monoclinic Ga2Na2OSe3 (C2) (-0.5% axial strain in the [010] direction) was studied in GGA-PBEsol (remark: without LO-TO splitting), where its ω_max(Γ) equals 602 cm-1.

LiSr2AgO4 (P4/mmm) was studied in PET-OMat-S+D3(BJ) (machine-learned potential) (remark: without LO-TO splitting), where its ω_max(Γ) equals 561 cm-1.

Within HSE06 hybrid DFT, MgLaAu2Zn2 (P-3m1) is found to have an electronic density of states near the Fermi level (within about 0.2 eV) of 0.509 states/eV per atom.

tetragonal Mg2LaBa (P4/mmm) was studied in r2SCAN meta-GGA, where its lowest q = 0 optical phonon frequency ν_opt (minus sign if imaginary) equals -30.26 cm-1.

Within GGA-PBEsol, orthorhombic Ba3SiO (Imma) is found to have an enthalpy of formation of -1.3 eV per atom.

Within r2SCAN meta-GGA, monoclinic NbZrCN (P2_1/m) is found to have a volume of 12 Å³ per atom.

triclinic In2AgLiSe3Te (P1) was studied in GGA-PBEsol, where its harmonic mean of the directional hole effective masses equals 0.240 m_e, its G_VRH equals 13.39 GPa, its Young's modulus (Voigt–Reuss–Hill average) equals 35.98 GPa, its Poisson's ratio from the Hill-averaged bulk and shear moduli equals 0.344 and its longitudinal sound velocity v_l (polycrystalline) equals 3.267 km/s.

Within HSE06 hybrid DFT, tetragonal CuRh2Si2 (P4/mbm) is found to have an electronic density of states near the Fermi level (within about 0.2 eV) of 0.162 states/eV per atom.

Within DFT-LDA, MgPdO3 (R-3) (remark: doubtful: it includes the strain energy of another functional's geometry) is found to have an enthalpy of formation of -1.8 eV per atom.

tetragonal Al6CuTi (P4/mmm) was studied in optB88-vdW (remark: doubtful: it includes the strain energy of another functional's geometry), where its enthalpy of formation equals -0.2 eV per atom.

Within r2SCAN meta-GGA, Sc2TiSnO7 (Cm) is found to have a volume of 14 Å³ per atom.

trigonal Ga2Mn2Ge (P-3m1) was studied in DFT-LDA, where its electronic density of states near the Fermi level (within about 0.2 eV) equals 0.707 states/eV per atom, its spin polarization around the Fermi energy equals 24.04 % and its largest atomic spin magnetic moment equals 1.930 Bohr magnetons.

Within GGA-PBEsol, tetragonal Rh2RuLaB (P4/mmm) is found to have a c33 of 355.3 GPa, a c44 of 76.98 GPa, a direction-averaged Drude plasma frequency of 4.610 eV, an ω_p (basal plane) of 4.351 eV, a c-axis Drude plasma frequency of 5.089 eV and a direction-averaged resistivity scaling figure of merit (ρ_0λ) of 10.72 10⁻¹⁶ Ω m².

Within rMS-RPBEl, MnBi2O6 (P-31m) (remark: not the ground state) is found to have a net magnetization of 0.3 μB per atom.

Within MACE-MPA-0 (machine-learned potential), monoclinic BAl3N2As2 (Cm) is found to have a lowest q = 0 optical phonon frequency ν_opt (minus sign if imaginary) of 97.69 cm-1.

tetragonal AlGa2YAs4 (I-42m) was studied in GGA-PBEsol, where its volume equals 25 Å³ per atom.